At the HSE level, an O vacancy near the interface of HfO2/SiO2 on Si(001) (model 2) (0.6 Å into a-SiO2 from interface 3, where SiO2 meets HfO2 (second interface), neighbours: 1 Hf, 1 Si) (remark: one site in one model; one charge is only metastable; a nearby site is lower; a lower state of another sort isn't counted; this method missed its lab check) shows an ε(+2/+1) − E_VBM, Si of -0.01 eV, a CTL (+2/+1) depth below the Si CBM of 1.14 eV, an ε(+2/+1) − E_VBM, a-HfO2 of 2.74 eV, a (+2/+1) charge transition level below the CBM of amorphous HfO2 of 2.82 eV, an ε(+2/+1) − E_VBM, a-SiO2 of 3.59 eV and a (+2/+1) charge transition level below the CBM of amorphous SiO2 of 3.89 eV.

At the r²SCAN level, N on O's site next to a vacancy of O in HfSiO4 (space group I41/amd) (in its lowest form at each charge) (remark: not checked against measurements) shows a relaxation volume in charge state +2 with the Fermi level at the valence band maximum of 4.2 Å^3 and a relaxation volume for q = +2, EF at the CBM of 12.1 Å^3.

According to HSE06 on r²SCAN geometries, a Ga atom (bonded to 4 O; 2.95 Å from the defect) at an O vacancy (charge +2; the missing O was bonded to 2 In and 2 Ga; nearest metals Ga at 2.2 Å, In at 2.4 Å, In at 2.5 Å, Ga at 3.0 Å and Ga at 3.3 Å) in amorphous multicomponent oxide with In, Ga and Zn cations in a mole ratio of 2:3:1 (remark: such values missed their lab check; a learned potential made the glass) has a C_Q (e²qQ/h) of ⁷¹Ga of 22.7 MHz.

At the r²SCAN ΔSCF on HSE06 geometries level, an Al atom (bonded to 4 O at 1.67 to 1.89 Å; 2.7 Å from the defect's centre; 4.1 Å into the amorphous Al2O3 from the interface) at an O vacancy with added N (charge +5; 1.8 Å into the amorphous Al2O3 from the interface) in a stack of amorphous Al2O3 on amorphous InGaZnO4 (remark: atoms' shifts narrowly missed their lab check; one small model of the interface; includes a wider rearrangement of the stack; an unsure alignment; atoms move off their sites; the frozen core made Al's shifts 12% off in test molecules) shows a ΔBE(Al 2p) vs. the interior mean of defect-free amorphous Al2O3 of 1.20 eV.

According to r²SCAN ΔSCF on r²SCAN+rVV10 geometries, a Si atom (bonded to 3 C and Cl) of intact adsorbed SiMe3Cl on bare Pt(111) (coverage 0.94 per nm²) (remark: its lab check passed, but had no case like this; at best metastable, as a reacted form is lower) has a Si 2p3/2 core-level binding energy (CLBE, Fermi-level reference, aligned to one measured peak) of 100.69 eV.

According to HSE06-D3//r²SCAN+rVV10, N2 adsorbed on monolayer WS2 (freestanding) (undissociated, 0.72 molecules/nm²) (remark: not checked against measurements) has an electronic adsorption energy ΔE_ads, exothermic negative of -0.15 eV.

At the harmonic transition-state theory on r²SCAN+rVV10//rev-vdW-DF2 level, the reaction RuO4* → RuO3* + O* on Ru/Si-terminated CsCl-type RuSi(110) precovered with 4.1 N(CH3)2 per nm² (0.97 nm² cell) (remark: the same calculation in rev-vdW-DF2 missed its lab check on clean surfaces' barriers; the surface itself rearranges; the layer rearranges into a higher form than its reference, and a lower one may exist; an adsorbed state may be short-lived; only an estimate, as no saddle converged; may be too fast, as any rise to the separated fragments isn't counted) shows a log10 of the forward rate constant in s⁻¹ at 200 °C of 4.0, a log10 of the forward rate constant in s⁻¹ at 300 °C of 5.7 and a log10 of the forward rate constant in s⁻¹ at 400 °C of 6.8.

According to one-shot HSE06 on r²SCAN+rVV10 orbitals and geometries, a free-standing (011) film of 12 cation layers cut from polar orthorhombic (Pca21) ZrO2 (polar axis c, with 3 H2O taken up on each face and 1 × (H⁺ taken off on the positive face and H⁺ added on the negative face) per 38 Å² cell) (remark: not checked against measurements; some molecules are loosely bound and turn easily; sensitive to the arrangement of H; the k-mesh can miss a band edge) has a bulk-referenced electron affinity (positive polarization face) of 1.20 eV and an electron affinity from the bulk CBM at the negative polar surface of 1.77 eV.

According to HSE, interstitial H near the interface of SiO2 on relaxed Si0.25Ge0.75(001) (depth 0.6 Å in Si0.25Ge0.75 (interface 2), 2-fold Si coordination for q = +1, 1-fold for q = -1) (remark: one site in one model; its rebonding leaves an atom further out short of a bond; this method missed its lab check; includes rebonding) has an offset ΔQ of the potential energy minima in the configuration coordinate diagram, +1/-1 of 9.2 amu^½ Å.

At the r²SCAN+rVV10//rev-vdW-DF2 level, the BH3 + Br → BH2 + HBr reaction with all species adsorbed on W(110) (remark: not checked against measurements) shows a reaction energy with each species adsorbed separately of 2.41 eV.

According to r²SCAN on HSE06 geometries, Tc_Ge in rutile germanium dioxide (charge +1, spin 1, about C2h symmetry, nucleus: O with 3 Ge at 1.88 to 1.91 Å, 3.45 Å from the atom with the most spin, mean of 4 alike) (remark: the ground state is unsure; in a test radical the isotropic part was over 25% off the all-electron value) has an a_iso(¹⁷O) of -4.49 MHz and an axial component of the ¹⁷O hyperfine tensor, (A∥ − A_iso)/2 of -0.69 MHz.

According to DD-r²SCAN, the W_In–Zn_Ga pair in IGZO (space group P2/m) (cation-ordered model, 6-fold O-coordinated In site, mean neighbour distance 2.19 Å, spin moment 0 μB at charge +2 and 1 μB at charge +1) has a generalized coordinate change ΔQ, charge states +2/+1 of 7.24 amu^½ Å and a largest shift in atomic position between the relaxed +2 and +1 charge states of 0.51 Å.

According to HSE, Mn_Sr in Aurivillius-phase strontium bismuth tantalate (space group Cmc21) (remark: this method missed its lab check) has a lowest stable defect charge state of 0.00 e.

According to RPBE//rev-vdW-DF2, the C54-TiSi2(111) surface step Si2H6(a) → SiH3SiH2(a) + H(a) (Si-terminated, 1.7 C6H6/nm² preadsorbed) (simulation cell of 1.82 nm² in the surface plane) (remark: an adsorbed state may be short-lived; it may split as it lands; the reactant is unbound in this method, so this means little) has an activation energy from the adsorbed reactant of 0.03 eV.

According to GGA-PBEsol, magnesium cluster containing 5 atoms, supported on titanium(0001) (most stable isomer lying flat on the surface) (remark: the program warned about an electronic state; the slab's magnetism may be an artefact) has a closest Mg···Mg contact within the cluster of 3.19 Å, a distance to the nearest surface Ti atom of 2.67 Å, a net Hirshfeld spin moment of the cluster of 0.0 μ_B and a cluster adhesion energy referenced to the unrelaxed gas-phase cluster in its supported shape (positive means bound) of 9.31 eV.

At the HSE06-D3(BJ)//r²SCAN+rVV10 with a ωB97M-V cluster correction level, the reaction O-SiH2(NEt2)* + H2O2 → O-SiH2(OOH)* + HNEt2 (co-reactant's ligand exchange; following O-H* + SiH2(NEt2)2 → O-SiH2(NEt2)* + HNEt2; the grafted Si is bonded to one O of the surface) on α-cristobalite SiO2(101) with 4.9 single silanols per nm² (1.63 nm² cell) (remark: not checked against measurements; other bonds change too) shows an energy of the separated products relative to the separated reactants of -0.27 eV, a ΔE_rxn from separated reactants to products still adsorbed on the surface of -1.03 eV and a desorption energy of the gaseous byproduct of 0.75 eV.